| Compound | Symmetry | Functional | Remark | Result | measured |
|---|---|---|---|---|---|
| Cs2NdCl5 | Pnma | hybrid DFT (HSE06) | 4f levels left out | calculated least direct gap 5.90 eV | - |
| orthorhombic Mg2PbO4 | Pnma | hybrid DFT (HSE06) | - | calculated least direct gap 2.18 eV; calculated band gap with spin-orbit coupling 2.20 eV | - |
| monoclinic HfRb2Te3 | C2/m | hybrid DFT (HSE06) | - | calculated least direct gap 2.16 eV; calculated band gap with spin-orbit coupling 1.87 eV | - |
| orthorhombic RhPtNaO4 | Pnma | DFT (r2SCAN) | - | calculated least direct gap 0.38 eV | - |
| trigonal ZrHf2Se6 | P-3m1 | hybrid DFT (HSE06) | - | calculated least direct gap 1.85 eV; calculated band gap with spin-orbit coupling 0.82 eV | - |
| AlAsS4 | P21/c | HSE06+D3 | - | calculated least direct gap 2.81 eV; calculated band gap with spin-orbit coupling 2.78 eV; density 2.77 g/cm³; energy above competing phases 100 meV/atom | - |
| rhombohedral Al4Li20H7F25 | R3 | hybrid DFT (HSE06) | - | calculated least direct gap 6.39 eV | - |
| chalcopyrite AlAgTe2 | - | hybrid DFT (HSE06) | - | calculated least direct gap 2.07 eV | band gap 2.27 eV (chalcopyrite, 300 K) |